Computed values

When Fe$_4$Pd$_5$B (space group P1) is calculated with DFT (r2SCAN), the volume is 13.3 Å³ per atom. When Heusler YPd$_2$Sb is calculated with DFT (r2SCAN), the ρ is 9.05 g/cm^3, the energy above the convex hull of competing phases is 120 meV atom⁻¹, the cohesive energy per atom is 4.61 eV per atom and the density of states at the Fermi energy is 0.29 per eV per atom. We ran DFT (r2SCAN) on Ru$_{16}$B$_{16}$H (space group P$\bar{6}$m2) (no spin) and found that its ρ is 9.16 g/cm^3, its cohesive energy per atom is 6.27 eV per atom and its density of states at the Fermi energy is 0.726 per eV per atom. We ran r²SCAN+rVV10 on Rb2Nb40Sb11Te4I2 (space group Imm2) and found that its E$_{form}$ is -0.44 eV per atom.